First-principles data

crystal  symmetry  case  method  remark  result
Sn3Ta2SSe9  P3m1  -  TM  -  D(E) averaged from about 0.4 eV below to about 0.4 eV above EF 0.283 states/eV per atom
SiCoGe  Pnma  under uniaxial strain of +2% in the [010] direction  r2SCAN meta-GGA  -  D(E) averaged from about 0.4 eV below to about 0.4 eV above EF 0.583 states/eV per atom; E_strain 3.210 meV/atom; σ_uniaxial (tensile > 0) 3.632 GPa
Mn8Co10NiPd  I4/mmm  biaxial ε∥ = +1.2%, (001) plane  GGA-PBEsol  -  D(E) averaged from about 0.4 eV below to about 0.4 eV above EF 1.155 states/eV per atom; spin polarization near EF 24.07 %; maximum site-projected spin moment 2.720 μ_B; E_strain 2.506 meV/atom; avg. in-plane stress (+ = tension) 3.029 GPa
Ge6Si5C3  Cm  -1% uniaxial strain along [001]  r2SCAN meta-GGA  -  D(E) averaged from about 0.4 eV below to about 0.4 eV above EF 0.048 states/eV per atom; E_strain 0.888 meV/atom; σ_uniaxial (tensile > 0) -1.656 GPa
CrPd9Au2  I4/mmm  I4/mmm ordering, 67% unlike pairs  r2SCAN meta-GGA  doubtful  D(E) averaged from about 0.4 eV below to about 0.4 eV above EF 1.235 states/eV per atom; spin polarization near EF 5.71 %; maximum site-projected spin moment 0.204 μ_B; energy relative to the ordered P4/mmm structure 124.1 meV/atom
PtCuO4  I41md  -  SCAN+rVV10  -  D(E) averaged from about 0.4 eV below to about 0.4 eV above EF 0.688 states/eV per atom; spin polarization near EF -3.64 %; maximum site-projected spin moment 0.475 μ_B
Ti4Ru3Cu  Fmmm  -  r2SCAN meta-GGA  -  D(E) averaged from about 0.4 eV below to about 0.4 eV above EF 0.574 states/eV per atom; energy relative to the ordered Pmmm structure 3.998 meV/atom
HfNb2Pd15Si3  Cmmm  under uniaxial strain of -0.8% in the [010] direction  GGA-PBEsol  -  D(E) averaged from about 0.4 eV below to about 0.4 eV above EF 0.611 states/eV per atom; E_strain 0.708 meV/atom; σ_uniaxial (tensile > 0) -1.865 GPa
VMo2TaSe8  P3m1  under uniaxial strain of +0.75% in the [11-20] direction  r2SCAN+rVV10  -  D(E) averaged from about 0.4 eV below to about 0.4 eV above EF 0.200 states/eV per atom; spin polarization near EF -8.46 %; maximum site-projected spin moment 1.147 μ_B; E_strain 0.557 meV/atom; σ_uniaxial (tensile > 0) 1.111 GPa
Mo3Pt12Al  P4/mmm  -  WC  -  D(E) averaged from about 0.4 eV below to about 0.4 eV above EF 0.947 states/eV per atom; spin polarization near EF 16.21 %; maximum site-projected spin moment 1.298 μ_B
TaMo3S8  Imm2  on the lattice of TaMo3Se8  vdW-DF2  -  D(E) averaged from about 0.4 eV below to about 0.4 eV above EF 0.287 states/eV per atom
Ca2CrO4  I4/mmm  AFM, alternating (101) planes  GGA-PBEsol  -  D(E) averaged from about 0.4 eV below to about 0.4 eV above EF 0.351 states/eV per atom; maximum site-projected spin moment 1.628 μ_B; total energy with respect to the ferromagnetically initialized calculation -34.88 meV per Cr atom
mu-Nb6Co7  -  -  r2SCAN meta-GGA  -  D(E) averaged from about 0.4 eV below to about 0.4 eV above EF 1.115 states/eV per atom; spin polarization near EF -16.73 %; maximum site-projected spin moment 1.746 μ_B
cubic quadruple perovskite CaMn7O12  -  -  r2SCAN meta-GGA  not the ground state  D(E) averaged from about 0.4 eV below to about 0.4 eV above EF 0.149 states/eV per atom; spin polarization near EF 99.91 %; maximum site-projected spin moment 3.858 μ_B
Zn3Hg3Se5Te  C2/m  -  BLYP  -  D(E) averaged from about 0.4 eV below to about 0.4 eV above EF 0.274 states/eV per atom
BaAlAsPO8  P3m1  shear strain of +3.6% between the [1-100] and [0001] directions  HSE06 hybrid DFT  -  D(E) averaged from about 0.4 eV below to about 0.4 eV above EF 0.410 states/eV per atom; E_strain 0.264 meV/atom; shear stress 0.579 GPa
VNiPd  Pmmn  on the lattice of NbNiPd  r2SCAN meta-GGA  -  D(E) averaged from about 0.4 eV below to about 0.4 eV above EF 0.987 states/eV per atom
C10H6Cl2AgI4N2  P-1  constrained to the C10H6Cl2CuI4N2 lattice  r2SCAN+D3(BJ)  -  D(E) averaged from about 0.4 eV below to about 0.4 eV above EF 0.113 states/eV per atom
Ti2CuAl3  P63/mmc  -  r2SCAN meta-GGA  -  D(E) averaged from about 0.4 eV below to about 0.4 eV above EF 0.533 states/eV per atom; spin polarization near EF -32.05 %; maximum site-projected spin moment 0.728 μ_B
2H-TaS2  -  -  LDA+SOC  -  D(E) averaged from about 0.4 eV below to about 0.4 eV above EF 0.603 states/eV per atom; energy relative to the Fmm2 phase -1.26 meV/atom
Mg3Y2CuAu  C2  Amm2 ordered phase  MGGAC  -  D(E) averaged from about 0.4 eV below to about 0.4 eV above EF 0.567 states/eV per atom
LaCuSe3  R-3c  -  LAK  -  D(E) averaged from about 0.4 eV below to about 0.4 eV above EF 0.369 states/eV per atom
Cu6MnO8  Fm-3m  -  GGA-PBEsol  -  D(E) averaged from about 0.4 eV below to about 0.4 eV above EF 0.605 states/eV per atom; spin polarization near EF -0.39 %; maximum site-projected spin moment 2.347 μ_B
TiNbSi4  C2/m  biaxially strained by +3% in the (001) plane, cell otherwise fixed  MGGAC  -  D(E) averaged from about 0.4 eV below to about 0.4 eV above EF 0.407 states/eV per atom
W3TaS2Se4Te2  P3m1  -  rev-vdW-DF2  -  D(E) averaged from about 0.4 eV below to about 0.4 eV above EF 0.292 states/eV per atom
Mn2Ni3Ge  P63/mmc  -  r2SCAN meta-GGA  -  D(E) averaged from about 0.4 eV below to about 0.4 eV above EF 0.484 states/eV per atom; spin polarization near EF -9.04 %; GH 76.46 GPa; modulus of elasticity (Hill average) 197.6 GPa; C11 272.5 GPa; C12 87.20 GPa
W6Ru7  R-3m  -  HSE06 hybrid DFT  -  D(E) averaged from about 0.4 eV below to about 0.4 eV above EF 0.774 states/eV per atom
Pt3MoSe6Te2  Pmm2  constrained to the W3MoSe6Te2 lattice  r2SCAN+rVV10  -  D(E) averaged from about 0.4 eV below to about 0.4 eV above EF 0.535 states/eV per atom
Cu3AsTe4  Pmn21  biaxial ε∥ = +0.75%, (001) plane  r2SCAN meta-GGA  -  D(E) averaged from about 0.4 eV below to about 0.4 eV above EF 0.407 states/eV per atom; E_strain 0.865 meV/atom; avg. in-plane stress (+ = tension) 0.798 GPa
W2VSnS8  P3m1  -  r2SCAN+rVV10  -  D(E) averaged from about 0.4 eV below to about 0.4 eV above EF 0.355 states/eV per atom; spin polarization near EF 39.74 %; maximum site-projected spin moment 1.285 μ_B
CuInSnO4  Imma  -  GGA-PBEsol  -  D(E) averaged from about 0.4 eV below to about 0.4 eV above EF 0.790 states/eV per atom
Co9AgCu2  P-1  biaxial ε∥ = -1.5%, (001) plane  SCAN+rVV10  -  D(E) averaged from about 0.4 eV below to about 0.4 eV above EF 0.714 states/eV per atom; spin polarization near EF -64.94 %; maximum site-projected spin moment 1.923 μ_B